First-principles data

* SiO2 (silicon dioxide), (110) slab, thickness of about 11 Å, with substitution of the outermost O by Se: DFT-HSE06 electron affinity χ 3.49 eV
* Cl3Cs2I3Pt in R3m, (11-20) slab, 8.0 Å thick: DFT-PBEsol electron affinity χ 4.45 eV